Compound	Space group	Case	Theory	Remark	Result
Ti2N	P42/mnm	Rh migration by the vacancy mechanism, on Ti's site, paired with a vacancy of Ti	r²SCAN	not checked against measurements; activation energies built on it missed their lab check	barrier to long-range 3D migration 2.33 eV; energy of the highest solute–vacancy exchange transition state above the lowest-energy solute–vacancy pair 2.04 eV
diffusion of the pair of substitutional Cl and a vacancy on Co sites along the coincidence interface of Si-terminated CoSi2(111) with β-Si3N4(0001)	-	matched at 4:1 surface cells, rotated by 0°, Si3N4 strained by -1.2% and -1.2%	RPBE	the same calculation in r2SCAN missed its lab check; an idealized interface; depends on the coverage, as the cell is narrow	migration barrier along [-101] 2.58 eV; migration barrier along [1-21] 2.58 eV
diffusion of the B interstitial or interstitialcy along the Σ3 (111)[1-10] symmetric tilt grain boundary in diamond-cubic Si	-	charge 0	HSE	not checked against measurements; a filled level lies in the conduction band, so the defect's own charge may not be the cell's	migration barrier along [1-10] 0.59 eV; migration barrier along [11-2] 0.59 eV; migration barrier along the easiest direction, referenced to bulk 0.28 eV; migration barrier in the easiest direction minus the bulk's, plus the segregation energy -0.05 eV
in-plane diffusion of the O vacancy within the (100) twin boundary in monoclinic ZrO2	-	charge +2	HSE	the same calculation in r2SCAN missed its lab check; no finite-size charge correction	migration barrier along [010] 0.90 eV; migration barrier along [001] 0.75 eV; migration barrier along the easiest direction, referenced to bulk 0.00 eV
Al	#225	vacancy-mediated migration of K, on Al's site, paired with a vacancy of Al	RPBE on r2SCAN geometries	not checked against measurements	barrier to long-range 3D migration 0.86 eV; energy of the highest solute–vacancy exchange transition state above the lowest-energy solute–vacancy pair 0.86 eV; vacancy–solute binding energy, positive for attraction 0.79 eV
Ta2AlC	#194	vacancy-mediated migration of Re, on Al's site, paired with a vacancy of Al	RPBE on r2SCAN geometries	not checked against measurements; activation energies built on it missed their lab check	migration barrier within the (001) plane 1.34 eV; energy of the highest solute–vacancy exchange transition state above the lowest-energy solute–vacancy pair 1.34 eV
TiSi	#62	Ge diffusing interstitially, axes b < c < a	RPBE on r2SCAN geometries	not checked against measurements	migration energy along [010] 1.79 eV; barrier to long-range 3D migration 2.07 eV; dissolution energy of Ge at the rate-limiting saddle point (reference: bulk germanium) 5.88 eV; relative energy of the true interstitial configuration, referenced to the most stable configuration with the atom on a host site 0.55 eV; interstitial migration energy Em along a path that never takes a substitutional site 1.24 eV
diffusion of the interstitial B along the Σ9 (221)[1-10] symmetric tilt grain boundary in CsCl-type NiAl	-	-	r²SCAN	not checked against measurements; some host atoms leave their sites in the lowest form	migration barrier along [1-10] 0.79 eV; migration barrier along [11-4] 1.22 eV; migration barrier along the easiest direction, referenced to bulk 0.54 eV; migration barrier in the easiest direction minus the bulk's, plus the segregation energy -1.43 eV
Ta5N6	#193	Ru diffusing interstitially	PBEsol on r2SCAN geometries	not checked against measurements; a lower path may be missing; may be a little too low, as the path may rely on the cell's periodic images	migration barrier within the (001) plane 3.48 eV; upper limit on the migration energy for diffusion in all three dimensions 5.25 eV; dissolution energy of Ru at the rate-limiting saddle point (reference: bulk ruthenium) 7.60 eV
TaN	#189	Si diffusing interstitially	PBEsol on r2SCAN geometries	not checked against measurements; a lower path may be missing	migration energy along [001] 3.11 eV; upper limit on the migration energy for diffusion in all three dimensions 3.44 eV; interstitial migration energy Em along a path that never takes a substitutional site 0.83 eV
Ni2Si	#62	vacancy-mediated migration of Hf, on Ni's site, paired with a vacancy of Ni, axes b < a < c	r²SCAN	not checked against measurements; activation energies built on it missed their lab check	migration energy along [100] 1.98 eV; upper-bound migration barrier for diffusion in the (001) plane 2.00 eV; upper limit on the migration energy for diffusion in all three dimensions 2.28 eV; energy of the highest solute–vacancy exchange transition state above the lowest-energy solute–vacancy pair 1.98 eV
MoSi2	#139	vacancy-mediated migration of Re, on Mo's site, paired with a vacancy of Mo	PBEsol on r2SCAN geometries	not checked against measurements; a structure wasn't relaxed in its final electronic state; an upper bound; activation energies built on it missed their lab check	migration barrier within the (001) plane 6.41 eV; upper limit on the migration energy for diffusion in all three dimensions 9.10 eV; energy of the highest solute–vacancy exchange transition state above the lowest-energy solute–vacancy pair 6.41 eV
diffusion of the pair of substitutional Cu and a vacancy on N sites along the Σ13 (510)[001] symmetric tilt grain boundary in rock-salt TiN	-	-	GGA-PBEsol	not checked against measurements; a path might leave an antisite behind	migration barrier along [1-50] 5.61 eV; migration barrier along the easiest direction, referenced to bulk -0.27 eV; migration barrier in the easiest direction minus the bulk's, plus the segregation energy -4.31 eV
diffusion of the pair of substitutional Ge and a vacancy on Al sites along the Σ3 (112)[1-10] symmetric tilt grain boundary in L12 Al3Sc	-	-	r²SCAN	not checked against measurements	migration barrier along [1-10] 1.35 eV; migration barrier along [11-1] 1.49 eV; migration barrier along the easiest direction, referenced to bulk 0.13 eV; migration barrier in the easiest direction minus the bulk's, plus the segregation energy -0.77 eV
TiSi2	Cmcm	Mn migration by the interstitial mechanism, axes a < c < b	optB86b-vdW on r2SCAN geometries	not checked against measurements	migration barrier within the (010) plane 3.78 eV; upper limit on the migration energy for diffusion in all three dimensions 3.82 eV; dissolution energy of Mn at the rate-limiting saddle point (reference: bulk manganese) 4.41 eV
body-centered cubic Nb	-	diffusion of Nb-site In via Nb vacancies, path: the lowest for long-range travel	RPBE	-	E_mig 0.66 eV